DFT results

r2SCAN on HSE06 geometries gives Os at the In position (Os_In) in bixbyite In2O3 (charge +2, spin 3/2, on the In site with 6 O at a mean 2.18 Å, about S6 symmetry, nucleus: Os with 6 O at 1.97 to 1.98 Å, part of the defect and with the most spin) a net unpaired spin inside the atomic Voronoi polyhedron of 2.013 electrons.
HSE06 on r2SCAN geometries predicts that the F-43m phase of GaSb with Ge-for-Sb substitution at 6.25% of the Sb positions (doping level 1.1×10²¹ cm⁻³) (periodically repeated neutral impurity, at the pure host's r2SCAN+rVV10 lattice constants, SOC not included) (remark: this method missed its lab check) has an energy upshift ΔE of the fundamental absorption edge of 0.599 eV, an optical effective mass of the valence-band holes of 0.347 m₀ and an unscreened Drude plasma energy of 2.09 eV.